Computed values

PbBrI (space group Pnma), (010) surface, 11.2 Å film by HSE06 (remark: doubtful: it includes the strain energy of another functional's geometry) => surface energy γ 0.14 J/m²
Ag1 S1 Sb1 (space group Pnma), (100) slab, 12.3 Å film by PET-MAD-S 1.6 (machine-learned potential) => surface energy γ 0.24 J/m²
Al1 Ga1 N1 P1 (space group Pmc21), (110) slab, 15.2 Å film by r²SCAN => surface energy γ 0.77 J/m²
La4AgZn2Al (space group R-3m), (10-10) surface, 6.1 Å film by mBEEF (remark: doubtful: it includes the strain energy of another functional's geometry) => surface energy γ 0.84 J/m²
Ba1 La1 N1 O1 (space group R3m), (11-20) slab, 9.4 Å film by r2SCAN+rVV10 => surface energy γ 1.17 J/m²
Cu2O3 (dicopper trioxide) (space group Fdd2), (010) slab, 8.9 Å film by LDA+U (remark: doubtful: it includes the strain energy of another functional's geometry) => surface energy γ 1.66 J/m²
Pt-Ni-Cu-Al compound PtNi4CuAl4 (space group Amm2), (010) slab, 5.7 Å film by PET-OMat-S (machine-learned potential) => surface energy γ 1.73 J/m²
Ag-Cu compound Ag2Cu (space group P4/nmm), (001) slab, 11.1 Å film by PET-MAD-S 1.6 (machine-learned potential) => surface energy γ 1.04 J/m²
Ba-Sr-Ca compound BaSr4Ca8 (space group C2/m), (001) slab, 16.4 Å film by HSE06 (remark: doubtful: it includes the strain energy of another functional's geometry) => surface energy γ 0.45 J/m²
Mn-Fe compound Mn3Fe4 (space group C2/m), (100) slab, 8.0 Å film by PBEsol => surface energy γ 3.37 J/m²
W-Mn-Al compound WMn2Al (space group Fm-3m), (110) slab, 6.2 Å film by PBEsol => surface energy γ 2.93 J/m²
W-Pt-Ni compound WPtNi (space group I4mm), (110) slab, 7.7 Å film by r²SCAN => surface energy γ 2.79 J/m²
Sc-Pd-Cu compound Sc3Pd2Cu (space group P-3m1), (10-10) slab, 8.0 Å film by PBEsol => surface energy γ 1.52 J/m²
Ba1 Co1 O8 Te2 (space group C2/m), (100) slab, 8.5 Å film by HSE06 => surface energy γ 0.72 J/m²
RhInBi (space group F-43m), (110) surface, 6.8 Å film by PBEsol => surface energy γ 0.84 J/m²
MnRh2Sb (space group I4/mmm), (100) surface, 8.2 Å film by PBEsol => surface energy γ 1.67 J/m²
La2Au2Ga (space group P4/mbm), (100) surface, 15.7 Å film by r²SCAN => surface energy γ 1.02 J/m²
Mn-Fe compound MnFe4 (space group R-3m), (0001) slab, 12.1 Å film by HSE06 (remark: doubtful: it includes the strain energy of another functional's geometry) => surface energy γ 2.37 J/m²
β-sodium azide, (10-10) slab, 8.4 Å film by HSE06 => surface energy γ 0.40 J/m²
titanium tin sulfide TiSnS4 (space group Imma), (110) slab, 5.0 Å film by PET-MAD-S 1.6 (machine-learned potential) => surface energy γ 0.39 J/m²
Mg2SiO4 (magnesium orthosilicate) (space group Fddd), (010) slab, 7.0 Å film by r²SCAN => surface energy γ 1.07 J/m²
B2 RhZn, (110) slab, 10.5 Å film by PBEsol => surface energy γ 2.00 J/m²
Pt-Cu compound Pt3Cu2 (space group P4/m), (110) slab, 8.6 Å film by HSE06 (remark: doubtful: it includes the strain energy of another functional's geometry) => surface energy γ 1.96 J/m²
Pt3Ni (space group Pmmm), (110) surface, 6.6 Å film by EAM (force field) => surface energy γ 2.26 J/m²